Calculated properties

[ωB97M-V//ωB97X-D3(BJ)] gaseous SeOCl⁻, anion of: chlorooxoselenium (remark: a ground state's spin is unsure): ground-state spin multiplicity (2S + 1) = 3
[ωB97M-V//ωB97X-D3(BJ)] gaseous In(OSiH3), name: (siloxo)indium: ground-state spin multiplicity (2S + 1) = 1
[ωB97M-V//ωB97X-D3(BJ)] gaseous TaEtCl⁺, rearranged, cation of: chloro(ethyl)tantalum: ground-state spin multiplicity (2S + 1) = 3
[ωB97M-V//ωB97X-D3(BJ)] gaseous Hf(MeCp)2⁺, cation of: bis(methylcyclopentadienyl)hafnium: ground-state spin multiplicity (2S + 1) = 2